First-principles data

Calculations on the reaction O-H* + Ru(EtCp)(dmpd) → O-Ru(EtCp)* + Hdmpd (Ru(EtCp)(dmpd) = (2,4-dimethylpentadienyl)(ethylcyclopentadienyl)ruthenium) at a full inhibitor layer of (dimethylamino)trimethylsilane (bound by SiMe3(NMe2) + H* → SiC3H9* + C2H7N; 2.8 per nm²) on a-SiO₂ with an OH site density of 4.1 sites/nm² (1.45 nm² surface unit cell, gas-phase pressure of 10 Pa) with transition-state theory on rev-vdW-DF2//r2SCAN+rVV10 (remark: not checked against measurements; from a constrained structure, not a true saddle; one patch of a glass that a learned potential made; the slab has a lower form; with estimated vibrations) yield a log10 of the net rate per site in s⁻¹ at 150 °C, ignoring competing reactions of -29.4, a log10 of the net rate per site in s⁻¹ at 250 °C, ignoring competing reactions of -24.1 and a log10 of the net rate per site in s⁻¹ at 350 °C, ignoring competing reactions of -20.5.

Calculations on the reaction [CHO2]* + MoCl5 → Cl* + [CHO2]MoCl4 at a full inhibitor layer of HCOOH (bound by HCOOH + NH2* → CHO2* + NH3; 4.3 per nm²) on amorphous Si₃N₄ surface with 4.3 NH₂ nm⁻² and 4.3 NH nm⁻² (1.16 nm² surface unit cell, gas-phase pressure of 10 Pa) with transition-state theory on optB88-vdW//r2SCAN+rVV10 (remark: not checked against measurements; its edge-sharing tetrahedra may be unusually reactive; one patch of a glass that a learned potential made; the slab has a lower form; with estimated vibrations) yield a log10 of the net rate per site in s⁻¹ at 250 °C, ignoring competing reactions of -10.7, a log10 of the net rate per site in s⁻¹ at 400 °C, ignoring competing reactions of -8.5 and a log10 of the net rate per site in s⁻¹ at 550 °C, ignoring competing reactions of -7.0.

Calculations on the reaction SiMe2(C2H4CF3)(NMe2) → SiMe2(C2H4CF3)* + NMe2* (SiMe2(C2H4CF3)(NMe2) = (dimethylamino)dimethyl(3,3,3-trifluoropropyl)silane) on pristine Ru(0001) (1.01 nm² surface unit cell, gas-phase pressure of 10 Pa) with transition-state theory on r2SCAN+rVV10 (remark: this method missed its lab check on sticking probabilities; crowded by its periodic images; the product can fall back, so it assumes a further step that takes 1 s; with estimated vibrations) yield a log10 of the net rate per site in s⁻¹ at 150 °C, ignoring competing reactions of 0.4, a log10 of the net rate per site in s⁻¹ at 250 °C, ignoring competing reactions of 2.3, a log10 of the net rate per site in s⁻¹ at 350 °C, ignoring competing reactions of 1.5 and a log10 of the net rate per site in s⁻¹ at 450 °C, ignoring competing reactions of -0.3.

Calculations on the reaction MoOCl4 → MoOCl3* + Cl* at a full inhibitor layer of trimethoxy(propyl)silane (bound by Si(nPr)(OMe)3 → SiC5H13O2* + CH2O* + ½ H2; 2.0 per nm²) on pristine W(110) (1.48 nm² surface unit cell, gas-phase pressure of 10 Pa) with transition-state theory on r2SCAN+rVV10 (remark: not checked against measurements; a product has no bond to the surface, and might desorb; each molecule is taken to wait as the bound ion; the adsorbed precursor is ionized, so this holds only at about one per cell; the inhibitors move aside, over an unknown barrier; the product can fall back, so it assumes a further step that takes 1 s; with estimated vibrations) yield a log10 of the net rate per site in s⁻¹ at 250 °C, ignoring competing reactions of -0.5, a log10 of the net rate per site in s⁻¹ at 400 °C, ignoring competing reactions of -0.7 and a log10 of the net rate per site in s⁻¹ at 550 °C, ignoring competing reactions of -0.8.

Calculations on the reaction O-H* + MoO2Br2 → O-MoO2Br* + HBr at a full inhibitor layer of acetic acid (bound by AcOH + OH* → C2H3O2* + H2O; 5.4 per nm²) on a-Al₂O₃ with an OH site density of 7.2 sites/nm² (1.11 nm² surface unit cell, gas-phase pressure of 10 Pa) with transition-state theory on optB88-vdW//r2SCAN+rVV10 (remark: not checked against measurements; one patch of a glass that a learned potential made; the reference layer relaxed to a lower form; the slab has a lower form; with estimated vibrations) yield a log10 of the net rate per site in s⁻¹ at 250 °C, ignoring competing reactions of -8.1, a log10 of the net rate per site in s⁻¹ at 400 °C, ignoring competing reactions of -6.4 and a log10 of the net rate per site in s⁻¹ at 550 °C, ignoring competing reactions of -5.3.